Simulation summary

Crystal	Space group	Functional	Relative energy vs. the P42/mnm polymorph [meV/atom]
CO2	Pbcn	HSE06+D3	4.77